Formula; Space group; System; Method; Wavenumber of the lowest-lying optical phonon at the Brillouin zone centre (negative if imaginary) [cm-1]; Direction-averaged lattice contribution to the thermal conductivity at 300 K [W/(m K)]; Lattice thermal conductivity κ⊥ (normal to c) at 300 K [W/(m K)]; Lattice thermal conductivity parallel to c (300 K) [W/(m K)]; Mean phonon thermal conductivity κph at 300 K, excluding phonon-isotope scattering [W/(m K)]
1T-HfS2; P-3m1, trigonal; at 2 GPa; rev-vdW-DF2; 155.2; 13.97; 18.30; 5.304; 14.11